Simulation summary

At the rVV10 level, an I substitutional on Te (6-fold site) in delta-Sb₂Te (1 in 12) (remark: doubtful) shows a substitution energy of -0.20 eV.

According to r²SCAN, a Ge substitutional on Ga in Ga2 Nb1 Pt9 (P4/mmm) (1 in 4) has a substitution energy of 0.94 eV.

According to r2SCAN+D3(BJ), Cd substituting for Ta in LaTaO4 (Cmc21) (1 in 4) has a substitution energy of 12.16 eV.

According to HSE06+D3(BJ), a Sb substitutional on Sn (site 1 of 2) in ordered Hf₀.₅Zr₀.₅SnSe₄ (P3m1) (1 in 6) has a substitution energy of 1.04 eV.